DFT results

Calculations on ZrNbO4 (Pmmm) (on the lattice of ZrTiO4) with DFT-PBEsol yield an electronic density of states near the Fermi level (within about 0.4 eV) of 0.443 states/eV per atom.
With DFT-r2SCAN, we obtain for FeRhCu2 intermetallic (P4/mmm) a computed VBM–CBM gap of 0.00 eV.
With MACE-MPA-0+D3(BJ) (machine-learned potential), we obtain for ordered Mg0.5Zn0.5Ga2O4 (Amm2) a frequency of the lowest Γ-point optical mode (negative values denote imaginary frequencies) of 26.70 cm⁻¹.
Calculations on the cobalt nickel vanadium sulfide Co4NiVS8 (R3m) with MACE-MPA-0 (machine-learned potential) (remark: without LO-TO splitting) yield a highest optical phonon frequency at Γ of 430 cm⁻¹.
Calculations on Sc6IrCo5 intermetallic (Cmmm) (+3% uniaxial strain along [001]) with SevenNet-0 (machine-learned potential) yield an E_strained − E_unstrained of 3.649 meV per atom and an applied uniaxial stress (σ > 0 for tension) of 2.575 GPa.
With DFT-PBEsol, we obtain for Rb2PdF3Cl (Amm2) a modulus of rigidity (Hill average) of 10.31 GPa, a Young's modulus (Voigt–Reuss–Hill average) of 26.21 GPa, a Poisson's ratio νH in the Hill approximation of 0.271, a longitudinal wave velocity of the polycrystalline aggregate of 2.883 km s⁻¹ and a polycrystalline transverse sound velocity of 1.615 km s⁻¹.
With LAK, we obtain for the silver tin indium telluride AgSn2InTe4 (P2/m) (+3% biaxial strain in the (100) plane) an electronic density of states near the Fermi level (within about 0.2 eV) of 0.355 states/eV per atom.
With DFT-r2SCAN, we obtain for CsTlTaCl6 (P3m1) (+3% biaxial strain in the (0001) plane) an electronic density of states near the Fermi level (within about 0.2 eV) of 1.181 states/eV per atom, an E_strained − E_unstrained of 5.334 meV per atom and an average in-plane stress (tensile positive) of 1.012 GPa.
With HSE06+D3(BJ), we obtain for C2H4FNO (P-1) (remark: doubtful: it includes the strain energy of another functional's geometry) an E_f of -0.68 eV/atom.
Calculations on TiCo5 intermetallic (F-43m) with SevenNet-l3i5 (machine-learned potential) yield an E_f of -0.13 eV/atom.
Calculations on RhIn3 intermetallic (Pnma) with MACE-MPA-0 (machine-learned potential) yield a bulk modulus B0 of 81 GPa.
With DFT-r2SCAN, we obtain for the sodium calcium hafnium telluride Na2CaHfTe4 (P2/m) (+2% biaxial strain in the (010) plane) an atomic volume of 31.5 A^3/atom.
Calculations on gamma-tungstic oxide (+4.5% shear strain between [010] and [001]) with r2SCAN+SOC yield a direction-averaged hole mass mh (harmonic mean) of 1.903 m_0.
Calculations on Mg2Y3Sn intermetallic (P-3m1) with DFT-PBEsol (remark: without LO-TO splitting) yield a highest optical phonon frequency at Γ of 236 cm⁻¹.
With rev-vdW-DF2, we obtain for MnS2 (manganese disulphide) (P-3m1) (+3.6% biaxial strain in the (0001) plane) a lattice parameter along the a axis of 3.438 Å, a lattice constant c of 5.185 Å, a density of 3.726 g/cc, a mean NN distance of 2.351 Å, a distance from sulfur to the closest atom in its first coordination shell of 2.351 Å and a longest center-to-vertex distance in the S coordination polyhedron of 2.351 Å. Experimentally, unstrained MnS2 (cubic, Pa-3) has a density of 3.463 g/cm³.
Calculations on SnC (tin monocarbide) (R-3m) with DFT-PBEsol yield an atomic volume of 16.4 A^3/atom.